## NiSb2W (#194)
HSE12s results
lowest ω_opt(Γ) (< 0 if imaginary): 72.11 cm-1